Calculated properties

An ordered monolayer of the thiol C8H18S (R-SH → RS* + ½ H2, R = octyl) on pristine (111) facet of Cu (5.21 molecules per nm², 2 per cell) was studied in BEEF-vdW on rev-vdW-DF2 geometries (remark: not checked against measurements), where its surface work function prior to functionalisation equals 4.99 eV.